DFT results

crystal & system & theory & remark & ¹⁴N quadrupole coupling constant e²qQ/h [MHz] & spin-up minus spin-down electron count in the atom's Voronoi cell [electrons] \\
\hline
β-silicon nitride & H_i–O_i pair, charge 0, spin 1/2, about C1 symmetry, nucleus: N with 3 Si at 1.74 Å, 2.53 Å from the atom with the most spin & r²SCAN on HSE06 geometries & this charge is never the stable one & -2.30 & 0.061 \\